Calculated properties

| formula | space group | case | functional | electron mass by G0W0, in the lightest direction [mₑ] | electron mass by G0W0, in the heaviest direction [mₑ] | assured density-of-states mass of the electrons by G0W0 [mₑ] | complexity factor of the electrons by G0W0 | assured complexity factor of the electrons by G0W0 |
|---|---|---|---|---|---|---|---|---|
| Cu$_{2}$InGaTe$_{4}$ | I-4, no. 82 | start: r²SCAN, carriers: electrons | G0W0@r²SCAN | 0.07 | 0.08 | 0.07 | 0.9 | 0.9 |